{"formula": "Cu1 In1 O1", "sg": "Cmme, no. 67", "xc": "PBE", "remark": "doubtful: it includes the strain energy of another functional's geometry", "formation enthalpy [eV per atom]": -0.46}
{"formula": "In1 Sb1 Se1 Te2", "sg": "R3m, no. 160", "xc": "LDA", "formation enthalpy [eV per atom]": -0.27}
{"formula": "TaAlN2", "sg": "P-6", "xc": "PBE", "formation enthalpy [eV per atom]": -0.75}
{"formula": "Al6 Nb1 Ta1", "sg": "P4/mmm, no. 123", "xc": "PET-OMat-S (machine-learned potential)", "formation enthalpy [eV per atom]": -0.21}